gas-phase ion-pair formation e⁻ + TeCl(NHMe) → Te(NHMe)⁺ + Cl⁻ + e⁻ by PBE0-D3(BJ)//ωB97X-D3(BJ) (remark: not checked against measurements; a ground state's spin is unsure) → 0 K thermochemical threshold energy 7.02 eV
gas-phase dissociative ionization e⁻ + n-C3F7OCH3 → n-C3F7 + OCH3⁺ (rearranged) + 2 e⁻, parent molecule: heptafluoropropyl methyl ether by ωB97M-V//ωB97X-D3(BJ) → 0 K thermochemical threshold energy 11.43 eV
dissociative ionization of gaseous HCOOH to HCO⁺ + OH + 2e⁻ by electron impact, parent molecule: formic acid by PBE0-D3(BJ)//ωB97X-D3(BJ) → 0 K thermochemical threshold energy 13.03 eV
gas-phase dissociative electron attachment e⁻ + n-C3F7OCF=CF2 → n-C3F7⁻ + CF2CFO, parent molecule: perfluoro(propyl vinyl ether) by PBE0-D3(BJ)//ωB97X-D3(BJ) (remark: not checked against measurements) → 0 K thermochemical threshold energy 0.17 eV
gas-phase dissociative electron attachment e⁻ + MnCp2 → MnCp + Cp⁻ by ωB97M-V//ωB97X-D3(BJ) (remark: not checked against measurements; a ground state's spin is unsure) → 0 K thermochemical threshold energy 1.27 eV
gas-phase dissociative ionization e⁻ + NHiPr → NiPr⁺ (rearranged) + H + 2 e⁻, parent molecule: isopropylaminyl radical by PBE0-D3(BJ)//ωB97X-D3(BJ) (remark: not checked against measurements) → 0 K thermochemical threshold energy 9.90 eV
process e⁻ + PtCl₂(CO)₂ → PtCl₂(CO)⁻ + CO (DEA, gas phase) by ωB97M-V//ωB97X-D3(BJ) (remark: not checked against measurements) → 0 K thermochemical threshold energy -1.45 eV
the gas-phase dissociative electron attachment e⁻ + InBr3(C2H4) → InBr3⁻ + C2H4 by CCSD(T)//ωB97X-D3(BJ) (remark: not checked against measurements) → 0 K thermochemical threshold energy -1.93 eV
gas-phase dissociative electron attachment e⁻ + c-C4F6 → C4F5 (SMILES F[C]1C(F)=C(F)C1(F)F) + F⁻, parent molecule: hexafluorocyclobutene by ωB97M-V//ωB97X-D3(BJ) (remark: not checked against measurements) → 0 K thermochemical threshold energy 1.67 eV
appearance of Ni⁺ from gas-phase NiI under electron impact (co-products: I + 2 e⁻) by CCSD(T)//ωB97X-D3(BJ) (remark: not checked against measurements; includes a large, rough spin-orbit shift) → 0 K thermochemical threshold energy 10.47 eV
electron-impact cracking of C₂F₃Br gas to C₂F₃⁺ + Br + 2e⁻, parent molecule: bromotrifluoroethylene by r²SCAN-D4//ωB97X-D3(BJ) (remark: a ground state's spin is unsure) → 0 K thermochemical threshold energy 13.11 eV
the gas-phase dissociative electron attachment e⁻ + CrF5 → CrF4 + F⁻ by ωB97M-V//ωB97X-D3(BJ) (remark: not checked against measurements) → 0 K thermochemical threshold energy -2.36 eV
ionizing collision of an electron with a free MnF₄ molecule producing MnF₃ + F⁺ + 2e by CCSD(T)//ωB97X-D3(BJ) (remark: not checked against measurements; some of this molecule's thresholds have a large triples correction) → 0 K thermochemical threshold energy 19.66 eV
dissociative electron capture by SiF₂(OH) in the gas phase giving SiF₂ + OH⁻ by r²SCAN-D4//ωB97X-D3(BJ) (remark: not checked against measurements) → 0 K thermochemical threshold energy 2.02 eV
ionizing collision of an electron with a free CH₃CF₂CH₃ molecule producing CH₃CF₂CH₂ + H⁺ + 2e, parent molecule: 2,2-difluoropropane by r²SCAN-D4//ωB97X-D3(BJ) → 0 K thermochemical threshold energy 17.82 eV
electron-impact cracking of GeHBr₂ gas to GeHBr⁺ + Br + 2e⁻ by r²SCAN-D4//ωB97X-D3(BJ) (remark: not checked against measurements) → 0 K thermochemical threshold energy 11.34 eV